CuNbPtRu (space group No. 47) / DFT (PBEsol) / enthalpy of formation: -0.33 eV atom⁻¹
Cs3HO4S (space group No. 215) / vdW-DF2 / enthalpy of formation: -1.62 eV atom⁻¹
Ag2MgS4Si (space group No. 82) / r2SCAN+rVV10 / enthalpy of formation: -0.83 eV atom⁻¹
O8SiSn6 (space group No. 216) / r2SCAN+rVV10 (remark: doubtful: it includes the strain energy of another functional's geometry) / enthalpy of formation: -1.77 eV atom⁻¹
AgAuBeGeO4 (space group No. 82) / hybrid DFT (HSE06) / enthalpy of formation: -1.19 eV atom⁻¹
ZnSiBi2 (space group I-42d) / DFT (PBEsol) / enthalpy of formation: 0.25 eV atom⁻¹
N6Nb2Ta3Ti (space group No. 155) / hybrid DFT (HSE06) / enthalpy of formation: -1.32 eV atom⁻¹
Cd2OS (space group No. 8) / DFT (PBEsol) / enthalpy of formation: -0.79 eV atom⁻¹
Ag2GeMgSSe3 (space group No. 8) / DFT (r2SCAN) / enthalpy of formation: -0.56 eV atom⁻¹
Mo2Si8TaW (space group No. 47) / optB88-vdW / enthalpy of formation: -0.22 eV atom⁻¹
Nb6Mo4CoRu (space group I4/mmm) / r2SCAN+rVV10 / enthalpy of formation: -0.15 eV atom⁻¹
CuIn2LiSe2Te2 (space group No. 42) / DFT (r2SCAN) / enthalpy of formation: -0.67 eV atom⁻¹
CTAS (Al3Ca3O14Si2Ta) / r2SCAN+rVV10 (remark: doubtful: it includes the strain energy of another functional's geometry) / enthalpy of formation: -3.39 eV atom⁻¹
K2O2Zn (space group No. 72) / DFT (PBEsol) / enthalpy of formation: -1.35 eV atom⁻¹
CuMg3S3Se (space group No. 8) / hybrid DFT (HSE06) / enthalpy of formation: -1.09 eV atom⁻¹
Ni2ScTi (space group No. 123) / DFT (PBEsol) / enthalpy of formation: -0.45 eV atom⁻¹
Ag2AuCaY2 (space group No. 107) / hybrid DFT (HSE06) / enthalpy of formation: -0.50 eV atom⁻¹
ordered W1.5Mo1.5Al (space group No. 25) / DFT (LDA) (remark: doubtful: it includes the strain energy of another functional's geometry) / enthalpy of formation: -0.16 eV atom⁻¹
c-Hf3N4 / MS-PBEl / enthalpy of formation: -1.52 eV atom⁻¹
Ba2BiCd6Sb (space group No. 38) / vdW-DF2 / enthalpy of formation: -0.50 eV atom⁻¹
ZrTi5O3 (space group P31m) / SevenNet-0 (machine-learned potential) / enthalpy of formation: -1.84 eV atom⁻¹
AuGe3Sr (space group No. 107) / hybrid DFT (HSE06) / enthalpy of formation: -0.39 eV atom⁻¹
Ta2TiMoP4 (space group Pmm2) / WC (remark: doubtful: it includes the strain energy of another functional's geometry) / enthalpy of formation: -0.98 eV atom⁻¹
LaAlSi2 (space group P-3m1) / PET-MAD-S 1.6 (machine-learned potential) / enthalpy of formation: -0.56 eV atom⁻¹